Mg2CdZnTe4 in #115
functional: SevenNet-0 (machine-learned potential)
atomic volume: 33.6 Å3/atom

ZnPb3Te4 in R3m
functional: LDA
atomic volume: 37.8 Å3/atom